Simulation summary

Compound, Space group, Functional, Energy above the convex hull [meV/atom], Atomization energy per atom [eV per atom], Mass density [g/cm3]
C15H13FN2O3, P-1, r²SCAN+rVV10, 235, 5.12, 1.57